* θ-aluminum oxide (001) surface [C2/m, #12], 10.9 Å film: DFT (LDA) calculated band-gap energy 2.7 eV; vs measured: bulk Al2O3 (θ, C2/m): band gap = 7.4 eV
* AgCuAl [Imm2], (010) surface, 4.8 Å film: DFT (PBEsol) calculated band-gap energy 0.0 eV